Calculated properties

Calculations on tetragonal CaYON (space group P4/mmm) with r2SCAN meta-GGA yield a mean atomic volume of 14.3 Å³ per atom.